At the r²SCAN level, orthorhombic Al1 Co1 Ir1 Y2 (space group #44) shows an imaginary part of the interband dielectric function at 0.5 eV of 59, an imaginary part of the interband dielectric function at 0.75 eV of 44, an imaginary part of the interband dielectric function at 1 eV of 31, an imaginary part of the interband dielectric function at 1.25 eV of 23, an imaginary part of the interband dielectric function at 1.5 eV of 20 and an imaginary part of the interband dielectric function at 2 eV of 19.